DFT results

We ran GGA-PBEsol on K2Ti2F4Br3Cl [I4mm] and found that its mixing energy relative to KTiF2Cl2 and KTiF2Br2 in the P4/mmm structure is 1.998 meV/atom, its Poisson's ratio (Hill) is 0.283, its v_L (polycrystal) is 4.950 km s⁻¹, its polycrystalline shear wave velocity is 2.724 km s⁻¹ and its Debye characteristic temperature from elastic data is 322.8 K.